With r2SCAN+rVV10, we obtain for a (001)-oriented ferroelectric Hf0.5Zr0.5O2 film (Pca2_1) sandwiched between short-circuited ZrN(001) electrodes (8-cation-plane film, ordered alloy, ZrN (rock salt) strained in-plane to the film, abrupt interfaces, single domain, P referenced to cubic fluorite, plane 1 at the interface P points away from) (remark: not checked against measurements) a density of states at the Fermi level in cation plane 1 of 0.025 per eV per cation, a density of states at the Fermi level in cation plane 2 of 0.0010 per eV per cation, a density of states at the Fermi level in cation plane 3 of 9.1e-05 per eV per cation, a density of states at the Fermi level in cation plane 4 of 2.2e-05 per eV per cation, a density of states at the Fermi level in cation plane 5 of 0.00011 per eV per cation and a density of states at the Fermi level in cation plane 6 of 0.0014 per eV per cation. Calculations on an ordered monolayer of the alcohol C10H5F17O (R-OH → RO* + ½ H2, R = 1H,1H,2H,2H-perfluorodecyl) on bare (111)-oriented silver surface with BEEF-vdW on rev-vdW-DF2 geometries (remark: not checked against measurements; a small difference, which magnifies errors) yield a reaction energy per added molecule (on going from 2.32 to 2.78 per nm², negative if favourable) of -0.7 eV and a reaction energy per added molecule (on going from 2.78 to 3.47 per nm², negative if favourable) of -0.1 eV. Calculations on an In atom (with a share of the trapped electrons; neighbours O at 2.15, 2.20, 2.26, 2.37 and 2.51 Å; nearest metal Ga at 2.81 Å; 1.71 Å from the defect) at an O vacancy with one H 2.6 Å away (charge -1; as H on metal; the missing O was bonded to 3 In and 1 Zn; the metals nearest to the vacant site are Ga at 1.7 Å, In at 1.7 Å, In at 2.5 Å, In at 2.9 Å and Zn at 3.2 Å) in amorphous In-Ga-Zn-O (In:Ga:Zn = 4:1:1) with r2SCAN (remark: a learned potential made the glass; metals trap two of the electrons, and in HSE06 such forms are almost never as stable as charge +1) yield a gain of s electrons in the atom's sphere (relative to the same atom without the defect) of 0.09. Calculations on an O atom (neighbours Zn at 1.95 Å (which has 4 O), In at 2.12 Å (4 O), In at 2.15 Å (4 O), Zn at 2.26 Å (4 O); 2.56 Å from the defect) at an O vacancy (charge 0; the missing O was bonded to 1 In, 1 Ga and 2 Zn; nearest metals Ga at 1.6 Å, Zn at 1.7 Å, In at 2.1 Å, Zn at 2.6 Å and Ga at 3.3 Å) in amorphous In-Ga-Zn-O (In:Ga:Zn = 1:1:4) (broadened by 1 eV, energy scale aligned to the experimental peak of ZnO) with r2SCAN with half a core hole (remark: not checked against measurements; a learned potential made the glass) yield a peak cross-section of the O K-edge absorption (1st of 3 peaks) of 0.85 Mb, a peak cross-section of the O K-edge absorption (2nd of 3 peaks) of 1.22 Mb and a peak cross-section of the O K-edge absorption (3rd of 3 peaks) of 0.58 Mb. With rev-vdW-DF2, we obtain for gaseous Fe(C5H4SiMe3)2 (C5H4SiMe3 has SMILES C[Si](C)(C)c1cc[cH-]c1) (from the P21/c crystal, 2 f.u. per primitive cell) a lowest harmonic wavenumber of 15 cm-1. Calculations on Zr substituting for Ti at the (113) twin boundary in C54 TiSi2 (one solute atom per 0.72 nm², with a the shortest axis and c the longest) with r2SCAN (remark: not checked against measurements; the fracture surfaces are metastable) yield a Rice-Wang change in the work of separation per solute atom (negative if embrittling) (solute at its most stable site on either fracture surface) of -0.27 eV, a change in the work of separation per area (solute at its most stable site on either fracture surface) of -0.06 J/m² and a free-surface segregation energy from a substitutional site in bulk TiSi2 (negative if bound) (solute at its most stable site on either fracture surface) of -0.71 eV. With r2SCAN ΔSCF on r2SCAN+rVV10 geometries, we obtain for a C atom (in C6H10; bonded to 2 C, and to C of the surface) of reacted 3-hexyne (turned into C7H13 (with CH3 from the slab, on Si)) on TMS-silylated amorphous SiO2 with 2.1 O-SiMe3 and 2.1 OH per nm² (adsorption density 0.69 nm⁻²) (remark: not checked against measurements; one small patch, and a learned potential made the glass; the surface is metastable, as it has a lower form; other products may be lower) a core-level C 1s binding-energy shift (relative to C bonded to 2 C in gaseous hexyne) of -0.58 eV, an initial-state part of the C 1s shift (relative to C bonded to 2 C in gaseous hexyne) of 0.63 eV and a final-state (screening) part of the C 1s shift (relative to C bonded to 2 C in gaseous hexyne) of -1.21 eV. Calculations on an N atom (in C6H18AlN3; bonded to 2 C and Al, and to Si of the surface) of reacted Al(NMe2)3 (inserted into a surface Ge-Si bond) on H:Si0.5Ge0.5(100)-(2×1) with both atoms of every dimer singly H-terminated (adsorption density 0.82 nm⁻²) with PBEsol ΔSCF on r2SCAN+rVV10 geometries (remark: its lab check passed, but had no case like this; one random arrangement of the alloy; other products may be lower) yield a core-level N 1s binding energy (from the vacuum level of the adsorbate-free surface, calibrated to one measured line) of 404.47 eV. With PBEsol, we obtain for a single Ag adatom at a B step (with a triangular microfacet) of Zn(0001) an energy at the step's foot relative to the terrace of -0.913 eV. Calculations on one Ga atom on a free-standing octahedral (1T) HfS2 monolayer missing one S atom from the upper face and a nearest S atom from the lower face (at the lowest-energy site) with r2SCAN+rVV10 yield a distance from the sheet's mid-plane of 2.67 Å, a Bader charge of Ga of 0.26 e, a shortest Ga-S distance of 2.60 Å and a shortest Ga-Hf distance of 3.29 Å. Calculations on C_i in Ge4SeS3 (space group P-1) (chemically ordered alloy) with r2SCAN+rVV10 with HSE06 band edges (remark: a lower state may be missing; a charge may not be stable) yield a transition level above valence band (-1/-2) of 0.58 eV and a transition level below conduction band (-1/-2) of 1.04 eV. With HSE06, we obtain for an O vacancy with added H near the interface of SiO2 on Si0.75Ge0.25(001) strained to Si (0.4 Å into the a-SiO2 from interface 1) (remark: one site in one model; shallow levels aren't counted; its depth differs with its charge) a stable charge with the Fermi level at the VBM of Si0.75Ge0.25 of 1 e and a stable charge with the Fermi level at the CBM of Si0.75Ge0.25 of 0.00 e. Calculations on N_O–Sn_Hf in monoclinic HfO2 (space group P2_1/c) (energetically preferred configuration in each charge state) with r2SCAN (remark: not checked against measurements) yield a lowest principal value of the elastic dipole (positive if it expands the crystal) (charge +1, Fermi level at the valence band top) of -1.7 eV, a middle principal value of the elastic dipole (positive if it expands the crystal) (charge +1, Fermi level at the valence band top) of 1.3 eV and a highest principal value of the elastic dipole (positive if it expands the crystal) (charge +1, Fermi level at the valence band top) of 13.6 eV. Calculations on an individual F atom on the (100) surface of Al with r2SCAN+rVV10 yield a distance to the nearest Al atom (at its lowest site) of 1.86 Å, a height above the clean surface's outermost atom (at its lowest site) of 1.23 Å and a magnitude of its Hirshfeld spin moment (at its lowest site) of 0.00 μB. With HSE06, we obtain for Ga_Al–Si_Al in sapphire (Al2O3) (charge 0, spin 1/2, about C3 symmetry, nucleus: Si with 6 O at 1.81 to 1.82 Å, part of the defect, 2.9 Å from the atom with the most spin) (remark: this charge is never the stable one) a net spin on the atom (in its Voronoi cell) of -0.001 electrons and a net p spin on the atom (in its PAW sphere) of -0.001 electrons. Calculations on the reaction Y* + F* + HBr(g) → YBr* + HF(g) at a top Y atom (originally bonded to 8 F) on YF3(010) (1.66 nm² cell) with rev-vdW-DF2//r2SCAN+rVV10 (remark: not checked against measurements) yield a reaction energy of the ligand's uptake of 0.15 eV.